First-principles data

- Sn3Ba2S8 in Pc: DFT-HSE06 magnetization M 0.00 μ_B/atom
- AgHg2GaSe4 in I-4: r2SCAN+rVV10 magnetization M 0.00 μ_B/atom
- CaAuBi in F-43m: DFT-r2SCAN magnetization M 0.00 μ_B/atom
- CuYBaTe3 in Cmcm: DFT-HSE06 magnetization M 0.00 μ_B/atom
- Ni6La12Ge in Im-3: DFT-r2SCAN magnetization M 0.00 μ_B/atom
- Li2Al2SiO6 in C222: DFT-HSE06 magnetization M 0.00 μ_B/atom
- Ir2ThSi2 in I4/mmm: DFT-r2SCAN magnetization M 0.00 μ_B/atom
- InGa3N20O56 in I-4: HSE06+D3 magnetization M 0.00 μ_B/atom
- Al7ZrTa16O48 in Fmmm: DFT-r2SCAN magnetization M 0.01 μ_B/atom
- PdTa18Ge11 in C2: DFT-r2SCAN magnetization M 0.00 μ_B/atom
- PdCuCsS5 in P2_1/m: r2SCAN+rVV10 magnetization M 0.00 μ_B/atom
- Ca2As in R-3m: optB86b-vdW magnetization M 0.00 μ_B/atom
- Ba2PO3N in Pnma: DFT-r2SCAN magnetization M 0.00 μ_B/atom
- TiNiTeO6 in P4_2nm: r2SCAN+U magnetization M 0.00 μ_B/atom
- Mn2Se3 in R-3: DFT-r2SCAN magnetization M 1.60 μ_B/atom
- ZnRb2GeTe4 in I-42m: DFT-r2SCAN magnetization M 0.00 μ_B/atom